Simulation summary

At the r²SCAN level, the P dopant occupying void site 2, surrounded by 3 Zr and 3 Si atoms, in the film of amorphous-Zr0.50Si0.50-on-Si contact sample 2 shows a ΔV (doped − undoped) of 4.47 Å³, an energy change remaining after removal of the dopant of -0.00084 eV and a magnitude of the residual volume change after removing the dopant of 0.26 Å³.
According to PET-MAD (a learned potential), a Σ17(530) grain boundary in Cu with C in hole 3 and its roomy atom taken out and S for its tight atom has a per-defect segregation energy of -0.749 eV, a specific grain-boundary energy of 0.45 J m-2 and a grain boundary expansion of 0.870 Å.